According to derived from HSE06, and from the study of self-trapping (r2SCAN+rVV10, with the carrier's self-interaction removed), with any spin-orbit correction, K₃Zn₄InF₁₂ in Im3̄m, No. 229 has a calculated band gap, with any spin-orbit shift, less the depth of the self-trapped hole's level of 1.75 eV.